DFT results

Crystal & Symmetry & System & Method & Result \\
\hline
Cu2ZnSi2 & C2/m & +1% biaxial strain in the (001) plane & r2SCAN+D4 & average DOS within approximately ±0.2 eV of the Fermi level 0.292 states/eV per atom \\
Ni-Pd-In-Bi compound NiPd3InBi & P3m1 & at the lattice parameters of NiCu3InBi & DFT-PBEsol & average DOS within approximately ±0.2 eV of the Fermi level 0.425 states/eV per atom \\
SrPtGe3 (strontium platinum germanide) & I4mm & biaxially strained by -4.5% in the (001) plane & rSCAN & average DOS within approximately ±0.2 eV of the Fermi level 0.244 states/eV per atom \\
Co-Pt-Cu compound Co5PtCu & I4mm & - & BEEF-vdW & average DOS within approximately ±0.2 eV of the Fermi level 0.992 states/eV per atom; spin polarization P close to the Fermi level -69.35 %; largest local magnetic moment (spin contribution) 1.687 Bohr magnetons \\